Computed values

HSE06 predicts that Hg<sub>6</sub>Zn<sub>4</sub>Se<sub>2</sub>TeS<sub>7</sub> [No. 6] (lattice fixed to that of Cd<sub>6</sub>Zn<sub>4</sub>Se<sub>2</sub>TeS<sub>7</sub>) has a calculated band gap of 0.25 eV.